We ran DFT-r2SCAN on orthorhombic Al4AsNP2 (Pmm2, no. 25) and found that its longest distance from As to its first shell of neighbours is 2.394 Å.
When hexagonal C2PTa4Zn (P-6m2, no. 187) is calculated with DFT-PBEsol, the elastic constant C33 is 326.2 GPa, the elastic constant C44 is 159.0 GPa, the Poisson's ratio (Hill average) is 0.237, the longitudinal speed of sound in a polycrystal is 5.507 km/s, the transverse speed of sound in a polycrystal is 3.231 km/s and the elastic Debye temperature is 446.2 K.
We ran DFT-r2SCAN on rhombohedral B2CaO6Si (R-3, no. 148) (-1% biaxial strain in the (11-20) plane) (remark: without LO-TO splitting) and found that its top optical phonon is 1280 cm-1.
We ran OFR2 on Mo3Ru2Ni (P-6m2) and found that its energy of formation is 0.11 eV/atom.